We ran RPBE on monoclinic hafnium dioxide (0 1 0) (5.2 Å thick film) (remark: doubtful: it includes the strain energy of another functional's geometry) and found that its surface energy is 2.2 J/m2.